Computed values

baddeleyite-type hafnium(IV) oxide, Nb_Hf-La_Hf associate, charge +1, spin 1/2, about C1 symmetry, nucleus: O with 1 O at 2.09 Å and 4 Hf at 2.20 to 2.50 Å, with the most spin by hybrid DFT (HSE06) -> principal ¹⁷O hyperfine value (smallest in size) 2.20 MHz, principal ¹⁷O hyperfine value (middle in size) 3.24 MHz, principal ¹⁷O hyperfine value (largest in size) -229 MHz, core-polarization part of the isotropic ¹⁷O hyperfine coupling 66.4 MHz